DFT results

## hexagonal pentatitanium trisilicide (space group P6<sub>3</sub>/mcm), 0.2 at.% excess Si
PBEsol + transition-state theory with r2SCAN vibrations results
remark: the same calculation in r2SCAN missed its lab check on diffusion in compounds; a lower path may exist
Arrhenius activation energy of the c-axis mass-transport diffusion coefficient of Ti (not the tracer coefficient) at 300 °C: 3.82 eV
log₁₀ of the c-axis Ti diffusivity for net mass transport (not the tracer diffusivity) in cm²/s at 100 °C: -50.2
log₁₀ of the c-axis Ti diffusivity for net mass transport (not the tracer diffusivity) in cm²/s at 300 °C: -32.9
log₁₀ of the c-axis Ti diffusivity for net mass transport (not the tracer diffusivity) in cm²/s at 400 °C: -27.9

## adsorbed SiF<sub>2</sub> on bare Cu(111), coverage 1.14 per nm², intact
r2SCAN+rVV10 results
remark: a lower site may have been missed
shortest bond length between an Si atom of the adsorbate and an Cu atom of the surface: 2.27 Å
largest change in Si–F bond distance upon adsorption: -0.006 Å

## single adsorbed Ru atom at a B step on Ru(0001) with a triangular microfacet and an ordered Ag in every third edge site
transition-state theory on RPBE with PBEsol's prefactor results
remark: the same calculation in r2SCAN+rVV10 missed its lab check on barriers; the adatom is metastable, as it's lower once it enters or rearranges the surface; functionals disagree on its spin; the added element's arrangement is assumed; the prefactor is assumed, and may be tenfold off
per-path rate constant for interlayer exchange down the step at 25 °C: 190 s⁻¹
per-path rate constant for interlayer exchange down the step at 100 °C: 22000 s⁻¹
per-path rate constant for interlayer exchange down the step at 250 °C: 4.9e+06 s⁻¹
per-path rate constant for interlayer exchange down the step at 400 °C: 9.7e+07 s⁻¹

## reaction RhF(CO)<sub>3</sub>⁺(g) → Rh(CO)<sub>3</sub>(g) + F⁺(g)
ωB97M-V//ωB97X-D3(BJ) results
remark: not checked against measurements
dissociation energy at 0 K: 12.84 eV

## the gas-phase ion-pair formation e⁻ + MoFCl → MoF⁺ + Cl⁻ + e⁻
PBE0-D3(BJ)//ωB97X-D3(BJ) results
remark: not checked against measurements
E<sub>th</sub> (thermochemical, 0 K): 8.56 eV

## N on O's site in amorphous In-Zn oxide (In:Zn = 5:1), at an O site originally bonded to Zn at 1.93 Å, In at 2.10 Å, In at 2.14 Å
r²SCAN results
remark: a learned potential made the glass; not checked against measurements, and a related check on crystals missed; one site in one model; in a larger cell the conduction band may take its electrons
(-/+) defect level above the top of the valence band: 1.12 eV

## aqueous species FeCl(H<sub>2</sub>O)<sub>5</sub>⁺, octahedral, quintet
ωB97M-V/SMD//B3LYP-D4 with no outer waters results
HOMO energy: -8.713 eV
lowest unoccupied molecular orbital (LUMO) energy (state may be diffuse): 0.403 eV
Gibbs energy of solvation in a continuum solvent: -368.6 kJ/mol
total dipole moment (COM origin): 12.77 D

## the reaction Al(CH3)2Cl* → Al(CH3)2* + Cl* on Al-terminated θ-CuAl2(001) precovered with 2.2 acac per nm², 1.83 nm² cell, acac: acetylacetonate
harmonic transition-state theory on rev-vdW-DF2 results
remark: this method missed its lab check on clean surfaces' barriers; the layer has a lower arrangement that the search missed; the saddle has no imaginary mode on a rigid slab; the surface itself rearranges; any barrier to entering the layer is left out; may be too fast, as any rise to the separated fragments isn't counted
log10 of the probability of reaction per impinging gas molecule at 300 °C, provided the layer does not block it: -0.6

## antipolar orthorhombic Pbca HfO<sub>2</sub> with a cerium cation fraction of 18.8%, stress-free, one quasi-random Hf26Ce6O64 cell
r²SCAN results
remark: not checked against measurements
E − E_Pca2_1: -2.8 meV per formula unit

## 2-cation-layer free-standing (0001) slab of hexagonal wurtzite GaN (P63mc), bare, faces named by its polarization as cut
PBEsol on r2SCAN+rVV10 geometries results
remark: not checked against measurements; the film left that phase as it relaxed, and what it became depends on the search
surface excess energy per unit area relative to the parent crystal, averaged over both sides: 1.278 J/m2
total energy with respect to the bulk wurtzite structure (space group P63mc): 700.7 meV per cation
vacuum level on the side the polarization points toward minus that on the opposite side: 0.00 eV

## ZrO⁻ formation through loss of neutral OH in DEA to gaseous ZrO(OH)
B2GP-PLYP-D3(BJ)//ωB97X-D3(BJ) results
remark: not checked against measurements
E<sub>th</sub> (thermochemical, 0 K): 4.09 eV

## monoclinic ordered Ga<sub>0.125</sub>Al<sub>0.875</sub>N (space group Cm), Na at the Ga position, an ordered alloy
r2SCAN with HSE06 band edges results
remark: a further charge may be stable
maximum stable charge state, q<sub>max</sub>: 0.00 e
lowest stable charge state q: -2 e

## cubic trimolybdenum silicide (space group Pm-3n), (210) slab, outer planes as cut: Si/Mo/Mo4Si/Mo at depths of 0.0/0.5/1.1/1.6 Å
rev-vdW-DF2 results
remark: not checked against measurements
workfunction: 4.68 eV

## In<sub>2</sub>O<sub>3</sub> with an amorphous structure, In atom (bonded to 5 O at 2.09 to 2.16 Å), defect-free, quenched sample 1
HSE06 on r2SCAN geometries results
remark: such values missed their lab check, which had only other elements; a learned potential made the glass
¹¹⁵In NMR quadrupolar coupling parameter C_Q: 206 MHz

## inward diffusion of F at the Al-terminated RuAl(100) surface, 1.4 F atoms/nm², from its most stable site up to 2.15 Å deep to that 2.15 to 4.3 Å deep
rev-vdW-DF2 results
remark: not checked against measurements
pre-exponential factor at 300 °C: 3.7e+12 s⁻¹

## the gas-phase dissociative ionization e⁻ + Si(OMe)3(OiPr) → Si(OMe)2(OiPr)⁺ + OCH3 + 2 e⁻
B2GP-PLYP-D3(BJ)//ωB97X-D3(BJ) results
remark: not checked against measurements
E<sub>th</sub> (thermochemical, 0 K): 11.13 eV